First-principles data

Formula & Space group & Functional & Enthalpy of formation [eV per atom] \\
\hline
trigonal LuHoCs$_{2}$S$_{4}$ & P-3m1 & r²SCAN+rVV10 & -2.2 \\
orthorhombic PtRuMnV & Pmmm & r²SCAN & -0.4 \\
HfRuPtZn & F-43m & r²SCAN & -0.8 \\
monoclinic PdSiTe$_{3}$ & C2/m & r²SCAN+rVV10 & -0.2 \\
hexagonal SnCoMg$_{2}$ & P6$_{3}$/mmc & r²SCAN & 0.0 \\
monoclinic ScErNa$_{2}$Te$_{4}$ & P2/m & r²SCAN+rVV10 & -1.5 \\
orthorhombic Nb$_{2}$Sb$_{2}$S$_{7}$ & Imm2 & r²SCAN+rVV10 & -0.7 \\
tetragonal Pt$_{2}$YBa & P4/mmm & r²SCAN & -1.0 \\
La3Pd2ZnIn3 & P-62m & r²SCAN & -0.8 \\
hexagonal AlCuHf & P-62m & r²SCAN & -0.4 \\
orthorhombic Zn$_{2}$Rh$_{3}$MgY$_{3}$ & Amm2 & r²SCAN & -0.7 \\
hexagonal Rh$_{7}$B$_{3}$ & P6$_{3}$mc & r²SCAN & -0.3 \\
tetragonal CuPt$_{2}$ScLa & I-4m2 & r²SCAN & -1.0 \\
monoclinic ZrPuNa$_{2}$Te$_{4}$ & P2/m & r²SCAN+rVV10 & -1.2 \\
trigonal HfInRbF$_{6}$ & P-31c & r²SCAN & -3.3 \\
rhombohedral UHTe$_{2}$ & R3m & r²SCAN+rVV10 & -0.7 \\